the gas-phase dissociation Si(tBu)F2 → SiF2 + tBu was studied in B2GP-PLYP-D3(BJ)//ωB97X-D3(BJ) (remark: not checked against measurements), where its bond dissociation energy at 0 K equals 1.43 eV.
Within PBE0-D3(BJ)//ωB97X-D3(BJ), the gas-phase dissociation SiHFClBr → SiHFCl + Br (remark: not checked against measurements) is found to have a bond dissociation energy at 0 K of 4.02 eV.